Simulation summary

[r2SCAN+rVV10, averaged at 300 K] MoSI (space group F-43m): avg. m_h* = 5.69 m_e